Calculated properties

orthorhombic potassium pentafluoroantimonate [No. 63] by r2SCAN+rVV10 -> calculated density 3.77 g/cc, E<sub>compound</sub> − E<sub>competing</sub> phases -45 meV/atom, cohesive energy E<sub>c</sub> 4.00 eV per atom
rhombohedral lead scandium antimonate [No. 146] by r2SCAN meta-GGA -> calculated density 8.36 g/cc, E<sub>compound</sub> − E<sub>competing</sub> phases 21 meV/atom, cohesive energy E<sub>c</sub> 4.98 eV per atom
monoclinic HfS<sub>4</sub>SrTl<sub>2</sub> [No. 15] by r2SCAN+rVV10 -> calculated density 6.51 g/cc, E<sub>compound</sub> − E<sub>competing</sub> phases 10 meV/atom, cohesive energy E<sub>c</sub> 4.70 eV per atom
hexagonal LiZnSb [P63mc] by r2SCAN meta-GGA -> calculated density 5.31 g/cc, E<sub>compound</sub> − E<sub>competing</sub> phases -45 meV/atom, cohesive energy E<sub>c</sub> 2.32 eV per atom [observed: density = 5.222 g/cm³ (GaGeLi type)]